First-principles data

When ZnCdGeSe4 in I-4, no. 82 is calculated with r²SCAN, the net magnetization is 0.00 μB/atom.